| crystal | symmetry | case | method | remark | change in the rigid work of separation per V atom (from the pure crystal's) [eV] | peak traction (in rigid separation, estimated at r2SCAN's peak opening) [GPa] | relative change in the peak traction (from the pure crystal's, estimated at r2SCAN's peak opening) [%] |
|---|---|---|---|---|---|---|---|
| cubic copper | Fm$\bar{3}$m, No. 225 | brittle cleavage along a (111) sheet of V solutes occupying Cu lattice sites, V coverage 4.52 atoms nm⁻² or 1 per 4 primitive 1×1 cells, no net cell charge, cleavage through a 2.06 Å interlayer gap | PBEsol on rescaled r²SCAN geometries | not checked against measurements | 0.20 | 24.6 | 3.7 |